| crystal | symmetry | system | functional | remark | net magnetic moment μ [μ_B/atom] |
|---|---|---|---|---|---|
| Mn2O6SrZr | P4/mmm | P = 12 GPa | PW91+U | - | 0.77 |
| HfN5Nb2VZr | Imm2 | - | DFT (PBE) | - | 0.10 |
| As2Ca2CrO9 | P2_1/m | - | DFT (r2SCAN) | - | 0.14 |
| Co2CuNi | P-6m2 | - | WC | - | 1.01 |
| FeMn12Sr | Fm-3c | - | DFT (PBE) | - | 0.00 |
| chromium(III) vanadate (CrVO4) | P-42_1m | - | DFT (r2SCAN) | - | 0.50 |
| NaY2FeO6 | R-3 | +3% uniaxial strain along [0001] | mBJ | - | 0.30 |
| M'-dysprosium orthotantalate | - | -3% [010] uniaxial strain, lateral dimensions fixed | SCAN | not the ground state | 0.83 |
| CoCu2Pt | P4mm | - | DFT (PBE) | - | 0.47 |
| Mn3Ni8Pt | P4/mmm | +3.6% biaxial (001) strain at constant perpendicular cell length | DFT (PBE) | - | 1.29 |
| MnNi6Pt | Fm-3m | -0.75% uniaxial strain parallel to [001] | DFT (PBEsol) | - | 0.91 |
| Li4O4V | Cmcm | - | DFT (r2SCAN) | - | 0.11 |
| Li8CoS6 | P63cm | - | DFT (PBE) | - | 0.29 |
| CoFe2Sn3V3 | P-62c | - | DFT (PBE) | - | 0.03 |
| ordered MnTe0.5Se0.5 | P3m1 | - | hybrid DFT (HSE06) | - | 2.50 |
| Co7Pd3 | P3m1 | - | DFT (r2SCAN) | - | 1.41 |
| FeTaTe4 | P-6m2 | - | DFT-LDA | - | 0.26 |
| titanium nickelide (TiNi) | P-6m2 | using the TiCu cell parameters | WC | - | 0.00 |
| VOSe | Cmmm | -1.2% uniaxial strain along [100] | DFT (PBEsol) | - | 0.33 |
| HgMn2SeTe2 | P3m1 | - | DFT (PBEsol) | not the ground state | 1.66 |
| praseodymium(III) nitride (PrN) | Fm-3m | +1% (001) biaxial strain | DFT-LDA | - | 0.89 |
| B2Fe2Mg | I4/mmm | - | DFT (PBE) | not the ground state | 0.46 |
| MgO6ReSr2 | Fm-3m | - | SCAN | doubtful: the smearing may have much effect on the result | 0.00 |
| Mn6N2PtRu | P4/mmm | - | DFT (r2SCAN) | - | 1.89 |
| FeMnNi6 | P4/mmm | +1% uniaxial strain parallel to [001] | DFT-LDA | - | 1.13 |
| Fe2NiPt | I4/mmm | - | DFT-LDA | - | 1.58 |
| Mg4N4V | P-43m | +2.4% (110) biaxial strain | LAK | - | 0.11 |
| Bi2MnSe2Te2 | R3m | +2% (0001) biaxial strain | rev-vdW-DF2 | - | 0.71 |
| CrCu2O4 | C2/c | - | vdW-DF-cx | doubtful: the cells may be in different spin or electronic states, so their differences needn't come from the stated change | 0.14 |
| HfTaFe4 | P63mc | +1.5% biaxial strain in the (0001) plane | DFT-LDA | - | 0.85 |
| Fe2Ga | Cmmm | - | LAK | - | 0.00 |
| Fe2PtRu | P4/mmm | - | WC | - | 0.00 |